When a pair of neutral Cl and Br atoms in vacuum (lowest electronic state found) is calculated with scalar-relativistic r²SCAN, the highest occupied orbital energy (0.2 Å apart) is -4.77 eV, the highest occupied orbital energy (0.25 Å apart) is -4.09 eV, the highest occupied orbital energy (0.3 Å apart) is -5.88 eV, the highest occupied orbital energy (0.35 Å apart) is -5.08 eV, the highest occupied orbital energy (0.4 Å apart) is -4.08 eV and the highest occupied orbital energy (0.45 Å apart) is -3.21 eV.